formula	space group	system	functional	remark	result	lab value
VNiGa intermetallic	P63/mmc, hexagonal	(11-20)-oriented surface, film thickness 8.2 Å	WC	-	calculated band gap 0.0 eV	-
β-cristobalite silica	I-42d, tetragonal	iridium-for-silicon substitution, on 1 of 16 sublattice sites	evGW@r²SCAN	doubtful	calculated widest gap in the density of states around EF 5.637 eV	undoped SiO2 (amorphous, fused silica): band gap = 9.0 eV (298 K)